First-principles data

Na2Cu2ThS4 (No. 12) by r²SCAN → size of the Cu NMR quadrupolar coupling C_Q 6.45 MHz, frequency of the uppermost Cu NQR line 3.28 MHz, electric field gradient (EFG) V_zz at thorium nuclei 10.5 ×10²¹ V/m², η_Q(Th) 0.30, size of the Th NMR quadrupolar coupling C_Q 786 MHz, frequency of the uppermost Th NQR line 232 MHz
Cs2CaYbP2 (P-4m2) by r2SCAN+rVV10 → imaginary part of the interband dielectric function at 0.5 eV 0.50, imaginary part of the interband dielectric function at 0.75 eV 1.9, imaginary part of the interband dielectric function at 1 eV 3.5, imaginary part of the interband dielectric function at 1.25 eV 2.4, imaginary part of the interband dielectric function at 1.5 eV 1.4, imaginary part of the interband dielectric function at 2 eV 0.60
CuGa4Al (No. 140) by r²SCAN → hyperbolic window width 0.00 eV, mean ε2 over 800–2500 nm (interband only, no Drude term) 85
CuC10N4H4S4Cl2 (No. 2) by r2SCAN+rVV10 → ⟨μ_spin(Cu)⟩ including induced moments 1 Bohr magnetons
double perovskite Sr2FeMoO6 (No. 87) by r2SCAN+U → electric field gradient (EFG) V_zz at strontium nuclei -5.38 ×10²¹ V/m², η_Q(Sr) 0.00, size of the Sr NMR quadrupolar coupling C_Q 39.7 MHz, frequency of the uppermost Sr NQR line 6.61 MHz, electric field gradient (EFG) V_zz at iron nuclei 3.64 ×10²¹ V/m², η_Q(Fe) 0.00
PuNi3-type ThFe3 (R-3m) by r²SCAN → absolute value of the spin moment μ_S at the Th site (SOC included) 0.44 Bohr magnetons, net spin magnetisation including spin-orbit coupling 6.54 μB per formula unit
YTe (No. 129) by HSE → theoretical E_g 0.00 eV; vs observed: YTe (Fm-3m): band gap = 0 eV (a metal, no gap)
CaScHfIr2 (No. 119) by r²SCAN → imaginary part of the interband dielectric function at 3 eV 11, imaginary part of the interband dielectric function at 5 eV 9.8
Ti2MnPt (No. 225) by r²SCAN → magnetic moment per atom 0.28 μB/atom
Ag3MnF6 (No. 14) by r2SCAN+U → ⟨μ_spin(Mn)⟩ including induced moments 4 Bohr magnetons
Pd8Au2In (C2/m) by r²SCAN → real part ε_1 of the complex permittivity for 633 nm light -10, imaginary relative permittivity (2nk) at 633 nm 18
Y4SiSbSe2 (No. 10) by r2SCAN+rVV10 → electric field gradient (EFG) V_zz at silicon nuclei 0.30 ×10²¹ V/m², η_Q(Si) 0.03, electric field gradient (EFG) V_zz at antimony nuclei 2.02 ×10²¹ V/m², η_Q(Sb) 0.49, size of the Sb NMR quadrupolar coupling C_Q 26.5 MHz, frequency of the uppermost Sb NQR line 7.63 MHz
NbRhPd2 (No. 123) by r²SCAN (remark: metallic, and in good metals electrons carry most of the heat) → ratio of bulk to shear moduli (K/G) 2.11, longitudinal sound velocity 5.81 km s⁻¹, S-wave velocity V_S 3.13 km s⁻¹, average sound velocity 3.50 km s⁻¹, Debye temperature (Θ_D) 422 K, minimum lattice thermal conductivity κ_min 1.1 W/m-K
RaNb2F11 (No. 72) by r²SCAN → Fermi-level DOS including spin-orbit effects 0.09 per eV per atom
ScZr2AlC (No. 123) by r²SCAN → elastic stiffness C11 302 GPa, elastic stiffness C12 60.7 GPa, elastic stiffness C13 48.3 GPa, elastic stiffness C33 261 GPa, elastic stiffness C44 86.4 GPa, elastic stiffness C66 79.6 GPa
LaCoAl6 (No. 123) by r²SCAN → 5d-projected electron count per La site in the occupied bands 2.3, barycentre of the filled part of the La 5d band referenced to the Fermi energy -2.25 eV, 4f-projected electron count per La site in the occupied bands 0.2, barycentre of the filled part of the La 4f band referenced to the Fermi energy -1.35 eV, 3d-projected electron count per Co site in the occupied bands 8.1, barycentre of the filled part of the Co 3d band referenced to the Fermi energy -1.38 eV